{"compound": "strontium orthogermanate (Sr2GeO4)", "space_group": "Ama2", "method": "DFT (PBEsol)", "lowest optical phonon at the zone centre (negative if imaginary) [cm⁻¹]": 66.92, "mean electronic relative permittivity": 3.456, "long-wavelength refractive index (mean over directions)": 1.859}
{"compound": "PbSr3Te4", "space_group": "Pmmm", "method": "DFT (PBEsol)", "lowest optical phonon at the zone centre (negative if imaginary) [cm⁻¹]": 33.56, "mean electronic relative permittivity": 8.663, "long-wavelength refractive index (mean over directions)": 2.943}
{"compound": "Ba5OSb2Te", "space_group": "P4/mmm", "method": "hybrid DFT (HSE06)", "lowest optical phonon at the zone centre (negative if imaginary) [cm⁻¹]": -38.67}
{"compound": "Pt5Sr", "space_group": "P6/mmm", "system": "under biaxial strain of -1.2% in the (10-10) plane", "method": "CHGNet 0.3.0 (machine-learned potential)", "lowest optical phonon at the zone centre (negative if imaginary) [cm⁻¹]": 33.24}
{"compound": "Au2CaGa2Sr", "space_group": "P-3m1", "method": "rev-vdW-DF2", "lowest optical phonon at the zone centre (negative if imaginary) [cm⁻¹]": 47.69}
{"compound": "CSiTi2 MAX phase", "system": "under biaxial strain of +1% in the (0001) plane", "method": "PET-MAD-S 1.6 (machine-learned potential)", "lowest optical phonon at the zone centre (negative if imaginary) [cm⁻¹]": 121.5}
{"compound": "Rh7Sn", "space_group": "Fm-3m", "method": "hybrid DFT (HSE06)", "lowest optical phonon at the zone centre (negative if imaginary) [cm⁻¹]": 108.3}
{"compound": "calcium indium oxide (CaIn2O4)", "space_group": "Cmcm", "method": "DFT (r2SCAN)", "lowest optical phonon at the zone centre (negative if imaginary) [cm⁻¹]": 54.38}
{"compound": "elemental selenium (Se)", "space_group": "P2_1", "method": "DFT (LDA)", "lowest optical phonon at the zone centre (negative if imaginary) [cm⁻¹]": 54.97}
{"compound": "F6ScZr", "space_group": "Fm-3m", "method": "hybrid DFT (HSE06)", "lowest optical phonon at the zone centre (negative if imaginary) [cm⁻¹]": 63.42}
{"compound": "Ti2CuGe", "space_group": "P4/mmm", "system": "on the lattice of Ti2CuSn", "method": "DFT (PBEsol)", "lowest optical phonon at the zone centre (negative if imaginary) [cm⁻¹]": 107.9}
{"compound": "CdF6Si", "space_group": "Fm-3m", "method": "DFT (r2SCAN)", "lowest optical phonon at the zone centre (negative if imaginary) [cm⁻¹]": -62.46, "mean electronic relative permittivity": 1.903, "long-wavelength refractive index (mean over directions)": 1.379, "birefringence (extraordinary less ordinary index)": 0.000}